Simulation summary

## CoMgMn3O8 [Cm]
r2SCAN+U results
Co magnetic moment: -2.59 μ_B

## MnTi [Fd-3m]
r2SCAN results
Ti magnetic moment: -1.23 μ_B
Mn magnetic moment: 3.81 μ_B

## AmO3Rb2 [C2/m]
r2SCAN results
Am magnetic moment: 4.71 μ_B

## SrRh2O4 [I41]
r2SCAN results
Rh magnetic moment: 0.50 μ_B

## Na6MnF12 [P-1]
r2SCAN+U results
Mn magnetic moment: 2.51 μ_B

## CsS2U [P63/mmc]
r2SCAN+rVV10 results
U magnetic moment: 2.54 μ_B

## Al3Mn [Pnma]
r2SCAN results
Mn magnetic moment: 3.00 μ_B

## LiPu2N3 [Immm]
r2SCAN results
Pu magnetic moment: 3.67 μ_B

## K2Cu3RhF12 [P-1]
r2SCAN+U results
Rh magnetic moment: 0.56 μ_B

## Ba2O6TaYb [R-3]
r2SCAN results
Yb magnetic moment: 0.94 μ_B

## Ni2Pd9Zn [P4/mmm]
r2SCAN results
Ni magnetic moment: 1.15 μ_B

## Al3ScY5 [P-62m]
r2SCAN results
Sc magnetic moment: 0.44 μ_B